First-principles data

Q: What does HISS give for a Si dangling bond (backed by two Si and one O) with added H near the interface of HfSiO4 on Si(001) (0.7 Å into the Si from interface 1, the upper (001) face of Si against HfSiO4) (remark: one site in one model; a lower structure may be missing; the same calculation in HSE06 missed its lab check)?
A: The energy change on passivation, with atoms exchanged with H2 molecules and the Fermi level at the centre of the silicon band gap (negative if energy is released) is -1.36 eV.

Q: What does r²SCAN give for S-substituted tetragonal Hf0.5Zr0.5O2 (P42/nmc) with S on 6.25% of the anion sites (zero stress, one Hf16Zr16O60S4 special quasirandom structure (SQS)) (remark: not checked against measurements; the tetragonal cell is distorted, and is tetragonal only on average)?
A: The calculated electronic band gap (counting any defect levels) is 2.78 eV.

Q: What does HSE06 + one-dimensional multiphonon theory give for the Lu–Lu complex (Lu(Hf)–Lu(Hf)) in monoclinic hafnium(IV) oxide (P2_1/c) (total spin moment of 1 μB in the -1 charge state and 0 μB in the -2 charge state, with a metastable structure in the -2 charge state) (remark: one charge is never the lowest (negative U); the pair isn't bound at some charges; the host also self-traps holes; from an extrapolated curve; near or past the s-wave limit, so it only shows fast capture; such values missed their lab check badly, and real capture can be far faster)?
A: The σp(T = 300 K) for direct multiphonon capture of a hole at a defect of charge -2 is 4.8e-12 cm², the σp(T = 150 K) for direct multiphonon capture of a hole at a defect of charge -2 is 1.1e-11 cm², the σp(T = 450 K) for direct multiphonon capture of a hole at a defect of charge -2 is 2.8e-12 cm², the hole capture coefficient Cp at 300 K by direct multiphonon capture, initial charge state -2 is 3.2e-05 cm³/s and the apparent activation energy Eσ for hole capture at charge -2, from the cross-section near 300 K is -0.03 eV.

Task: estimate the LAK on r2SCAN geometries result for an O atom (bonded to 3 In and 1 Zn; to 2 In and 2 Zn without the defect; 2.54 Å from the defect) at an O vacancy (charge +2; the missing O was bonded to 4 In; nearest metals In at 2.2 Å, In at 2.4 Å, In at 2.5 Å, In at 2.8 Å and Zn at 3.3 Å) in In-Ga-Zn oxide (amorphous, 3:1:1 metal atomic ratio) (remark: such values missed their lab check; a learned potential made the glass; includes a lasting rearrangement of the glass; the sign means little, as η is near 1).
Answer: C_Q (e²qQ/h) of ¹⁷O 1.46 MHz

Q: What does PBEsol on HSE06 geometries give for the F–Al complex (F(i)–Al(Ga)) in wurtzite gallium mononitride (charge 0, spin 1/2, about Cs symmetry, nucleus: Ga with 4 N at 1.88 to 1.95 Å, 1.88 Å from the atom with the most spin) (remark: this charge is never the stable one; the isotropic part lacks core polarization)?
A: The ⁶⁹Ga isotropic hyperfine coupling is -89.5 MHz and the anisotropic part (A∥ − a_iso)/2 of the ⁶⁹Ga hyperfine interaction is 1.41 MHz.

Task: estimate the harmonic transition-state theory on rev-vdW-DF2 result for CH3CH2I(a) → C2H5(a) + I(a) on Ru(0001) precovered with 0.6 p-cymene/nm² (1.59 nm² cell, cymene: p-cymene) (remark: this method missed its lab check on clean surfaces' barriers; any barrier to entering the layer is left out).
Answer: decadic logarithm of the reactive sticking coefficient at 300 °C in the absence of blocking by the layer 0.0

Q: What does PBEsol on r2SCAN geometries give for Mg at an Zr site in a-Cu50Zr50 (sample mean, one value per site) (remark: not checked against measurements; a learned potential made the glass; only 1 site gave a value; sites were chosen for an easy hop of the host's atom)?
A: The solute–vacancy binding energy for an adjacent Zr vacancy (positive = attraction) is -0.07 eV and the hopping barrier to a neighbouring vacant Zr site is 0.36 eV.

Q: What does r²SCAN give for the N–As complex (N(i)–As(Si)) in diamond cubic elemental silicon (Fd-3m) (M_tot = 0 μ_B at q = +2, M_tot = 1 μ_B at q = +1) (remark: one charge is never the lowest (negative U); the pair isn't bound at some charges; one charge would lose its carrier to a band; such barriers missed their lab check, and real ones can be far lower)?
A: The hole capture barrier Eb (classical, CCD, initial charge state q = +1) is 0.04 eV and the Marcus barrier for valence-band hole capture by the +1 charge state is 0.04 eV.

Task: estimate the DD-PBE0 on HSE06 geometries result for the Sc–Al complex (Sc(Hf)–Al(Zr)) in ordered Hf0.5Zr0.5O2 (Pc) (polar orthorhombic phase, Hf and Zr in alternate (001) planes, charge -1, spin 1/2, about C1 symmetry, nucleus: O with 2 Zr at 2.01 to 2.26 Å and 1 Hf at 2.13 Å, 2.63 Å from the atom with the most spin) (remark: this charge is never the stable one).
Answer: ¹⁷O hyperfine coupling (Axx + Ayy + Azz)/3 -11.4 MHz, anisotropic part b of the ¹⁷O hyperfine interaction (A∥ = a_iso + 2b) -11.1 MHz, eQV_zz/h at the ¹⁷O nucleus 1.69 MHz and site spin magnetisation (Voronoi-cell integration) 0.063 electrons

Task: estimate the LDA on r2SCAN+rVV10 geometries result for (001)-oriented polar orthorhombic Hf0.5Zr0.5O2 (space group Pca2_1) between short-circuited (110)-oriented molybdenum electrodes (8 cation planes thick, ordered alloy, bcc Mo strained to fit the film, abrupt single-domain model, polarization counted from cubic fluorite, with 1/2 O added for each outermost cation at its top interface, at the bottom electrode) (remark: the same calculation in r2SCAN+rVV10 missed its lab check; includes any change in the interface's bonding).
Answer: change in electron Schottky barrier height on polarization reversal (P away from minus toward the electrode) 0.06 eV

Q: What does LAK with a full core hole on r2SCAN geometries give for an O atom (neighbours In at 2.12 Å (which has 4 O), In at 2.15 Å (5 O), Zn at 2.15 Å (4 O); 2.22 Å from the defect) at an O vacancy (charge +2; the missing O was bonded to 1 In, 1 Ga and 1 Zn; nearest metals In at 1.8 Å, Zn at 2.1 Å, Ga at 2.5 Å, Zn at 2.8 Å and Zn at 3.1 Å) in InGaZnO4 in a low-density amorphous state at 5.24 g/cm³ (remark: such values missed their lab check; a learned potential made the glass; includes a lasting rearrangement of the glass)?
A: The shift in the O K-edge absorption threshold with respect to the same atom without the defect is -0.86 eV and the centre-of-gravity shift of the O K-edge absorption spectrum with respect to the same atom in the defect-free cell is -0.57 eV.

Q: What does HSE06 give for the Zr–C complex (Zr(Si)–C(Si)) in low quartz (silicon(IV) oxide) (charge +1, spin 1/2, about C1 symmetry, nucleus: Si with 4 O at 1.60 to 1.68 Å, 1.68 Å from the atom with the most spin) (remark: the isotropic part lacks core polarization)?
A: The ²⁹Si principal hyperfine coupling constant (smallest in magnitude) is 36.3 MHz, the ²⁹Si A-tensor principal component of second-largest magnitude is 38.8 MHz and the ²⁹Si HF tensor principal value Aii (largest in magnitude) is 39.4 MHz.

Task: estimate the harmonic transition-state theory on rev-vdW-DF2 result for the step Co(CH3N(CH3)CH2CHN(CH3)CH3)Cl2* → CoCl2* + CH3N(CH3)CH2CHN(CH3)CH3* on the Co/Si-terminated CoSi2(110) surface (remark: this method missed its lab check on barriers; the barrier may be too low, as DFT didn't follow the whole path).
Answer: log10 of the forward rate coefficient in s⁻¹ at 200 °C 8.9, log10 of the forward rate coefficient in s⁻¹ at 300 °C 9.7, log10 of the forward rate coefficient in s⁻¹ at 400 °C 10.3 and log10 of the site-normalized backward rate constant in s⁻¹ at unit coverages, 300 °C 2.5

Q: What does LAK on r2SCAN geometries give for an O atom (bonded to 2 Ga and 1 Zn; 2.34 Å from the defect) at an O vacancy (charge +2; the missing O was bonded to 3 Ga; nearest metals Ga at 2.1 Å, Ga at 2.1 Å, Ga at 2.6 Å, Ga at 2.8 Å and Zn at 2.9 Å) in amorphous Ga-Zn oxide (Ga:Zn = 2:1) (remark: such values missed their lab check; a learned potential made the glass)?
A: The C_Q (e²qQ/h) of ¹⁷O is 5.29 MHz.

Task: estimate the GGA-PBEsol result for Mo migration by the interstitial mechanism in HfSiO4 (I41/amd) (path: the lowest for long-range travel along one line, charge +2) (remark: the supercell may bias an open shell's anisotropy; not checked against measurements).
Answer: dE_m/dε for in-plane biaxial strain, (001) plane (ε > 0 in tension) -121 meV/%, lowest (signed) strain coefficient of the migration energy among orientations, under uniaxial tension along [100] -71 meV/% and maximum strain derivative of the migration barrier over orientations, uniaxial stress along [100] (tensile strain positive) -44 meV/%

Task: estimate the GGA-PBEsol result for Al lattice diffusion in bcc Mo (remark: the same calculation in r2SCAN missed its lab check).
Answer: Em of the substitutional Al–Mo vacancy pair 1.38 eV